{"formula": "bare Cu(111)", "case": "Xe atom (no bond to the surface) of reacted XeF2 (split into Xe (with no bond to the surface) and 2 × F (on Cu)), coverage 1.14 per nm²", "xc": "r2SCAN ΔSCF on r2SCAN+rVV10 geometries", "remark": "not checked against measurements; other products may be lower", "work-function-corrected Xe 3d5/2 binding energy shift vs. Xe with 2 bonded F neighbours in XeF₂ vapour (Φ of the adsorbate-free surface added) [eV]": -4.73, "Xe 3d5/2 BE shift due to initial-state effects, relative to Xe with bonds to 2 F in XeF₂ vapor, with the adsorbate-free surface's WF added [eV]": -2.65, "screening contribution to the Xe 3d5/2 binding energy shift with respect to Xe bound to 2 F in gaseous XeF₂, with the work function of the adsorbate-free surface added [eV]": -2.08}
{"formula": "InGaZnO₄", "sg": "No. 10", "case": "vacancy-Si pair (V_{Zn}–Si_{Ga}), Ga and Zn ordered in rows, charge 0, spin 1/2, about C1 symmetry, nucleus: Ga with 5 O at 1.87 to 2.18 Å, 1.89 Å from the atom with the most spin", "xc": "DD-PBE0 on HSE06 geometries", "remark": "this charge is never the stable one; the isotropic part lacks core polarization", "⁶⁹Ga isotropic hyperfine coupling [MHz]": -97.3, "Ga-69 dipolar hyperfine constant A_dip (A∥ = A_iso + 2A_dip) [MHz]": -1.00}
{"formula": "an adlayer of atomic P on Si-terminated tetragonal MoSi2(112)", "case": "1.24 nm² cell", "xc": "rev-vdW-DF2", "remark": "the surface itself rearranges; lies above a mixture of thinner and denser layers in rev-vdW-DF2", "work function Φ at 9.7 nm⁻² [eV]": 5.21, "adsorbate Bader charge, averaged over the adlayer, at 9.7 adsorbates/nm² [e]": -0.77}
{"formula": "CoSi", "sg": "No. 198", "case": "one C atom captured by the Si monovacancy, C coordinated by 7 Co, vacancy formation energy included, referenced to diamond and elemental Si", "xc": "PBEsol on rescaled r2SCAN geometries", "remark": "not checked against measurements", "heat of solution without zero-point correction [eV]": 4.09}
{"formula": "adsorbate-free Si(001)-(2x1)", "case": "band of the antisymmetric deformation of CH3 bonded to Si (2 modes per cell) at the reacting site after the step SiH3CH3(g) → SiH2CH3* + H* (at the two atoms of one dimer (bare Si and bare Ge)), 2.4 nm² per periodic cell", "xc": "PBEsol", "remark": "not checked against measurements; the product may have lower forms; rough, from few k-points", "in-plane IR intensity per cell (x + y) [km/mol]": 36}
{"formula": "HfO₂ with the monoclinic P21/c structure, Ni acceptors on 6.25% of the cation sublattice, O-site vacancies (3.12%) providing charge compensation", "case": "unstressed, disorder represented by a single Hf₃₀Ni₂O₆₂ quasirandom cell", "xc": "r2SCAN+rVV10", "average dynamical charge of Ni, Born (transverse) [e]": 2.08, "average dynamical charge of Hf, Born (transverse) [e]": 5.09, "average dynamical charge of O, Born (transverse) [e]": -2.53}
{"formula": "ordered Hf₀.₅Zr₀.₅O₂", "sg": "No. 7", "case": "C-C pair (C_{O}–C_{O}), polar orthorhombic phase, Hf and Zr in alternate (001) planes, charge +2, on the O site with 2 Hf at 2.04 to 2.13 Å and 1 Zr at 2.17 Å and the O site with 2 Hf at 2.04 to 2.14 Å and 1 Zr at 2.17 Å, atom: C with 1 C at 1.25 Å, 2 Hf at 2.29 to 2.45 Å and 1 Zr at 2.42 Å, part of the defect", "xc": "PBEsol ΔSCF on r2SCAN geometries", "remark": "such values missed their lab check", "C 1s core-level binding energy shift relative to substitutional C on the O site in charge state -2 [eV]": 3.82}
{"formula": "CuAl2", "sg": "I4/mcm", "case": "Ti migration by the vacancy mechanism, on Al's site, paired with a vacancy of Al, rich limits set by the pure elements or spontaneous vacancies, ignoring other compounds", "xc": "RPBE on r2SCAN geometries", "remark": "the same calculation in r2SCAN missed its lab check; diffusion in real samples may be far faster", "Q with thermal equilibrium vacancies (Cu-rich limit) [eV]": 1.67, "Q with thermal equilibrium vacancies (Al-rich limit) [eV]": 1.90}
{"formula": "Ru_6 cluster adsorbed on Ir(111)", "case": "lowest-energy structure lying parallel to the surface", "xc": "r2SCAN+rVV10", "remark": "the program warned about an electronic state", "min. d(Ru–Ru), intracluster [angstrom]": 2.54, "closest contact with a surface Ir atom [angstrom]": 2.52, "Q_Bader of the cluster [e]": 0.90, "cluster net spin magnetic moment from Hirshfeld analysis [μB]": 1.0, "cluster adhesion energy referenced to the unrelaxed gas-phase cluster in its supported shape (positive means bound) [eV]": 18.39}
{"formula": "clean (0001) surface of ruthenium", "case": "reaction [C4H7O]* + Ru(dmbd)(CO)3 → [C4H7O]Ru(dmbd)(CO)2* + CO (Ru(dmbd)(CO)3 = tricarbonyl(2,3-dimethylbutadiene)ruthenium) at a full inhibitor layer of butanal (bound by butanal → C4H7O* + ½ H2; 3.8 per nm²), less one molecule per cell,, surface cell area 1.57 nm², p = 10 Pa", "xc": "transition-state theory on optB88-vdW//r2SCAN+rVV10", "remark": "not checked against measurements; a spectator ligand has slipped on or left its metal; with estimated vibrations", "log10(net TOF / s⁻¹) at 150 °C, without competing reactions": -4.3, "log10(net TOF / s⁻¹) at 250 °C, without competing reactions": -4.0, "log10(net TOF / s⁻¹) at 350 °C, without competing reactions": -3.8}
{"formula": "Mo₃Al", "sg": "No. 223", "case": "freestanding 0.43-nm-thick (100)-oriented thin film, 3-atomic-layer film, mixed Al–Mo termination at each surface", "xc": "r2SCAN", "remark": "not checked against measurements; magnetic here, unlike the bulk, perhaps spuriously", "energy per atom relative to the bulk crystal at 0 K (excess atoms referenced to Al metal) [eV atom⁻¹]": 1.192, "nominal-area surface energy γ (0 K, excess atoms at the chemical potential of bulk Al metal) [J/m^2]": 2.73}
{"formula": "Pca2₁ HfO₂ with 12.5% Y on cation sites, compensated by vacancies on 3.12% of O sites", "case": "(111) layer strained biaxially by +2%, random alloy modelled by a single Hf₂₈Y₄O₆₂ SQS, no domain walls, long axis as 1 and polarization direction as 3, fluorite taken as the nonpolar reference", "xc": "PBEsol", "remark": "not checked against measurements; functionals disagree widely", "e33 [C/m2]": -0.63}
{"formula": "slab model of the orthorhombic Pca21 HfO₂ (010) surface (free-standing, 2 cation layers)", "case": "c as the polar axis, uptake of 2 H₂O per surface in a 26 Å² cell", "xc": "PBEsol on r2SCAN+rVV10 geometries", "remark": "the same calculation in r2SCAN+rVV10 missed its lab check", "surface energy per unit area (mean of both faces, relative to the crystal and free H2O at 0 K) [J/m^2]": -0.1, "E_ads per H₂O on the clean slab (negative if exothermic) [eV]": -1.596}
{"formula": "bare W(110)", "case": "reaction SiH(NMe2)3 → Si(NMe2)3* + H* (SiH(NMe2)3 = tris(dimethylamino)silane) at a full inhibitor layer of butanethiol (bound by BuSH → C4H9* + S* + ½ H2; 2.7 per nm²), 1.48 nm² cell", "xc": "optB88-vdW//r2SCAN+rVV10", "remark": "not checked against measurements", "apparent barrier (transition state vs. separated reactants) [eV]": 0.64, "surface reaction barrier starting from the adsorbed state [eV]": 1.73, "reaction energy from the separated reactants to the adsorbed products [eV]": -0.87}
{"formula": "free pair of neutral fluorine and bromine atoms", "case": "zero of energy at infinitely separated atoms, lowest electronic state obtained", "xc": "scalar-relativistic r2SCAN", "remark": "not checked against measurements", "E_int at R = 0.45 Å [eV]": 878.4, "E_int at R = 0.5 Å [eV]": 650.0, "E_int at R = 0.6 Å [eV]": 377.3, "E_int at R = 0.7 Å [eV]": 223.4, "E_int at R = 0.8 Å [eV]": 129.2, "E_int at R = 0.9 Å [eV]": 73.24}
{"formula": "amorphous W₃₆Si₁₄N₅₀ (a-W₃₆Si₁₄N₅₀)", "case": "non-spin-polarized DFT", "xc": "r2SCAN", "remark": "not checked against measurements; a learned potential made the glass", "density [g/cm^3]": 10.64, "density of states at the Fermi level [states/(eV atom)]": 0.23}
{"formula": "(0001)-oriented β-Si₃N₄ with surface concentrations of 6.0 × 10¹⁴ NH₂/cm² and 6.0 × 10¹⁴ NH/cm²", "case": "C atom (in C2H4O; bonded to H, O and C, and to N of the surface) of reacted MeCHO (turned into C2H6NO (with NH2 from the slab, on Si)), adsorbate coverage of 0.67 per nm²", "xc": "PBEsol ΔSCF on r2SCAN+rVV10 geometries", "remark": "not checked against measurements; other products may be lower", "core-level C 1s binding-energy shift (relative to C bonded to H, O and C in gaseous MeCHO) [eV]": -2.96}
{"formula": "amorphous SiBCN with 8% H (modelled as Si28B24N54C8H10)", "case": "reaction Si-N + NH3 → Si-NH2 + H-N of one molecule with one Si-N bond, at one 1.71 Å bond picked for a low transition state, with the attacked Si bonded to 2 N and 1 C, and the leaving N to 3 Si at angles of 112° and 114° to the bond", "xc": "PBE0-D3(BJ) on r2SCAN+rVV10 geometries", "remark": "barely checked against measurements; the glass is a bond-switching model; this glass's gap and easiest reactions may be those of defects; probably about 0.2 eV too low, to judge by coupled cluster on molecules; the attacked bond doesn't fully break", "energy of the activated complex relative to the free gas and the bare glass [eV]": -0.40, "barrier to reaction from the molecule's energetically most favourable state beside the bond [eV]": 1.54}
{"formula": "gas-phase ligand exchange Al(N(CH3)2)3 + AlH3 → AlH(N(CH3)2)2 + AlH2(N(CH3)2)", "xc": "ωB97X-D3(BJ)", "r(Al–H) for the bond formed in the first product [angstrom]": 1.58, "Al–H Mayer bond order in the first product (new bond)": 0.98, "q_Hirshfeld(Al) in product 1 [e]": 0.53, "distance between the newly bonded Al and N atoms in the second product [angstrom]": 1.77, "Mayer bond order of the new Al-N bond in the second product": 1.20, "charge on the aluminum centre in the second product by Hirshfeld partitioning [e]": 0.49}
{"formula": "C₂H₅ adsorbed on Al/Sc-terminated Al₃Sc(111)", "case": "slab cell with a surface area of 1.16 nm²", "xc": "optB88-vdW//rev-vdW-DF2", "remark": "not checked against measurements", "E_f per adsorbate at 0.9 nm⁻² (average, referenced to CH₄(g) and H₂(g)) [eV]": 0.93, "E_f per adsorbate at 1.7 nm⁻² (average, referenced to CH₄(g) and H₂(g)) [eV]": 0.93, "E_f per adsorbate at 3.4 nm⁻² (average, referenced to CH₄(g) and H₂(g)) [eV]": 0.94, "E_f per adsorbate at 5.2 nm⁻² (average, referenced to CH₄(g) and H₂(g)) [eV]": 1.06, "E_f per adsorbate at 6.0 nm⁻² (average, referenced to CH₄(g) and H₂(g)) [eV]": 1.15, "E_f per adsorbate at 6.9 nm⁻² (average, referenced to CH₄(g) and H₂(g)) [eV]": 1.24}
{"formula": "SnO₂ (P42/mnm) doped on the Sn site at an atomic ratio Nb/(Nb+Sn) of 6.25% (1.7×10²¹ cm⁻³)", "case": "neutral dopants on a regular lattice, r2SCAN cell of the dopant-free crystal, SOC off", "xc": "LAK on r2SCAN geometries", "remark": "not checked against measurements; dopant states pin the Fermi level, so the carrier count is an estimate", "conduction-band velocity normalised to the undoped value, after correction for supercell folding, at the energy to which one electron per dopant would fill the band": 0.97, "unfolded conduction-band spectral weight at the Fermi level expected for one electron per dopant [%]": 92, "Nb character of the conduction band at the Fermi level corresponding to one electron per dopant [%]": 1.2, "percentage contribution of the replaced atom to the undoped conduction band, at the level it would fill to if each dopant gave one electron [%]": 3.4}
{"formula": "Σ9 (114)[1-10] symmetric tilt grain boundary in bcc Mo", "xc": "PBEsol + Landauer transport", "remark": "the same calculation in r2SCAN missed its lab check", "specific resistance [fΩ m²]": 0.841, "mean electron reflection probability [%]": 51.6, "G/A (Landauer) [×10¹⁵ S/m²]": 0.6136}
{"formula": "oxygen vacancy in amorphous Ga₂O₃", "case": "site mean", "xc": "HISS", "remark": "a learned potential made the glass; not checked against measurements", "Ec − ε(2+/0) [eV]": 0.94, "Ec − E(+2/0), both charge states taken after any downhill hop [eV]": 0.74, "depth of the +2/0 charge-transition level below the conduction-band minimum, same site for both charge states [eV]": 1.11}
{"formula": "amorphous hydrogenated silicon nitride (SiN:H) with 20 atomic percent hydrogen (simulation cell Si₄₄N₆₂H₂₆)", "case": "reaction Si-N + H2 → Si-H + H-N of one molecule with one Si-N bond, representative scissile bond of 1.8 Å, attacked Si center 4-fold coordinated by N, departing N 3-fold by Si, angled 113° and 140° from that bond", "xc": "rev-vdW-DF2 on r2SCAN+rVV10 geometries", "remark": "barely checked against measurements; the glass is a bond-switching model; probably about 0.2 eV too low, to judge by coupled cluster on molecules", "energy of the activated complex relative to the free gas and the bare glass [eV]": 2.53, "barrier to reaction from the molecule's energetically most favourable state beside the bond [eV]": 2.43}
{"formula": "O vacancy in amorphous In–Zn–O with a cation ratio In:Zn of 1:5", "case": "150-atom supercell, sample 2", "xc": "HSE06 (relaxed in HSE06)", "remark": "a learned potential made the glass; not checked against measurements; a lower path may be missing", "migration energy for long-range transport measured from the global-minimum site, charge state +2 [eV]": 1.79}
{"formula": "a-InGaZnO (In:Ga:Zn = 5:1:3)", "case": "In atom (with a share of the trapped electrons; neighbours O at 2.11, 2.14, 2.16 and 2.16 Å; nearest metal In at 2.80 Å; 5.32 Å from the defect) at interstitial H (charge -1; as a hydroxyl; nearest metals Ga at 2.4 Å, Ga at 2.6 Å, Zn at 2.6 Å, In at 2.7 Å and In at 2.8 Å)", "xc": "r2SCAN ΔSCF", "remark": "not checked against measurements; a learned potential made the glass; it may ionize in a larger cell; metals trap two of the electrons, and in HSE06 such forms are almost never as stable as charge +1; includes a lasting rearrangement of the glass; without the cell's charged background, about 0.2 eV higher per unit of positive charge", "In 3d XPS binding energy shift vs. the mean over In atoms in the defect-free film [eV]": -0.60}
{"formula": "amorphous Al₂O₃ with 7.2 OH groups/nm²", "case": "C atom (bonded to 3 H and C; one of 3 alike) of intact adsorbed GaEt3, adsorbate coverage of 0.90 per nm²", "xc": "r2SCAN ΔSCF on r2SCAN+rVV10 geometries", "remark": "its lab check passed, but had no case like this; one small patch, and a learned potential made the glass; the surface is metastable, as it has a lower form", "C 1s core ionization energy (relative to the vacuum level of the surface with no adsorbate, calibrated using one experimental peak) [eV]": 289.23}
{"formula": "Mo(CO)5 adsorbed on Mo/N-terminated β-Mo2N(001)", "xc": "rev-vdW-DF2", "remark": "this method missed its lab check", "formation energy relative to Mo(s), CH₄(g), H₂O(g) and H₂(g) [eV]": 5.66}
{"formula": "TiSi", "sg": "No. 62", "case": "substitutional N (N_Si) in the off-centre configuration", "xc": "PBEsol + defect scattering theory", "remark": "not checked against measurements; only the initial slope, as a whole at.% may add far less", "average residual resistivity per at.% over crystal directions, dilute limit [μΩ cm per at.%]": 44.3}
{"formula": "a-InGaZnO (In:Ga:Zn = 1:3:2)", "case": "O atom (bonded to 1 In and 2 Ga at 1.85 to 2.08 Å), sample 2, generated by quenching, no defect introduced", "xc": "LAK on r2SCAN geometries", "remark": "such values missed their lab check; a learned potential made the glass", "nuclear quadrupole coupling constant C_Q of ¹⁷O [MHz]": 4.49}
{"formula": "gas-phase reaction MoBr₅⁻ → MoBr₄⁻ + Br", "xc": "ωB97M-V//ωB97X-D3(BJ)", "remark": "not checked against measurements; unsure, as CCSD(T) disagrees", "E_diss at 0 K [eV]": 2.34}
{"formula": "amorphous In-Ga-Zn oxide (In:Ga:Zn = 3:1:1)", "case": "Ga atom (neighbours O at 1.79, 1.81 and 1.82 Å; nearest metal Zn at 2.89 Å; 1.99 Å from the defect) at an O vacancy (charge +1; the missing O was bonded to 2 In and 1 Ga; nearest metals In at 1.7 Å, Ga at 2.0 Å, In at 2.3 Å, In at 3.0 Å and In at 3.4 Å)", "xc": "LAK on r2SCAN geometries", "remark": "not checked against measurements; a learned potential made the glass; it may ionize in a larger cell; the isotropic part lacks core polarization; this form is never the stable one in HSE06", "isotropic component of the ⁶⁹Ga hyperfine coupling tensor [MHz]": 464, "⁶⁹Ga hyperfine tensor principal component with the smallest absolute value [MHz]": 422, "⁶⁹Ga hyperfine tensor eigenvalue of second-largest magnitude [MHz]": 425, "⁶⁹Ga HFC tensor principal value of greatest magnitude [MHz]": 546}